{"formula": "GdCuO₂", "sg": "R3̄m", "xc": "HSE", "position of the strongest Raman peak above 50 cm⁻¹ (HSE06) [cm^-1]": 356, "Raman scattering efficiency of the strongest peak above 50 cm⁻¹ (HSE06) [10⁻⁹ per cm and steradian]": 93.6, "HSE06 Raman efficiency summed over all non-longitudinal modes above 50 cm⁻¹ [10⁻⁹ per cm and steradian]": 101.1, "integrated intensity of the strongest Raman mode normalized to the total spectral area, calculated with HSE06 [%]": 93, "highest Γ-point phonon frequency without LO–TO splitting (HSE06) [cm^-1]": 665}